First-principles data

compound & space group & system & functional & calculated band gap [eV] & lab value \\
\hline
Na$_{2}$YBiTe$_{4}$ & P2/m, no. 10 & +2% biaxial strain in the (100) plane, other dimensions held & DSH & 1.9 & - \\
Cs$_{2}$TiCl$_{4}$Br$_{2}$ & C2/m, no. 12 & on the lattice of Cs2HfCl4Br2 & GGA-PBEsol & 1.9 & - \\
Al$_{3}$BP$_{4}$ & Cm, no. 8 & - & HSE06 hybrid DFT & 1.6 & - \\
HfSnO$_{4}$ & Cmmm, no. 65 & -2.25% biaxial strain in the (100) plane & AM05 & 2.6 & - \\
Li$_{4}$In$_{3}$Ga & P4/mmm, no. 123 & on the lattice of Mg4In3Ga & HSE06 hybrid DFT & 0.0 & - \\
beta-KrF2 & P42/mnm & - & DD-PBE0 & 7.3 & - \\
Ir$_{4}$P$_{4}$Te$_{3}$S & R3, no. 146 & -1.5% biaxial strain in the (0001) plane & r2SCAN+D3(BJ) & 1.0 & - \\
zinc-blende ZnS & F-43m & - & GW (G₀W₀@HSE06) & 3.9 & band gap = 3.6 eV (sphalerite) \\
CaBiBS4 & C2/m & - & HSE06 hybrid DFT & 2.8 & - \\
LiTiRuAs & F-43m, no. 216 & - & SCAN & 0.9 & - \\
B$_{4}$PAsSb$_{2}$ & R3m, no. 160 & - & evGW0@PBEsol & 1.0 & - \\
Na2TlInBr4 & P2/m & +3% uniaxial strain along [100] & GGA-PBEsol & 2.3 & - \\